In experiments on Al2MgO4 (Fd-3m), the electronic permittivity is 3 (square of refractive index). In experiments on Al2MgO4 (spinel, Fd-3m), the refractive index is 1.719 (at 589 nm, natural mineral). Calculations on trigonal Al2MgO4 in P3m1, no. 156 with r2SCAN yield an optical permittivity ε_opt of 2.92, a lattice contribution to the static dielectric constant of 5.16, an index of refraction of 1.71, a birefringence magnitude of 0.002, a below-gap reflectance of 0.068 and an electronic polarisability of 6.14 Å³ per formula unit.